First-principles data

## NaBaHgSb [#216]
HSE06 hybrid DFT results
calculated smallest direct gap: 1.348 eV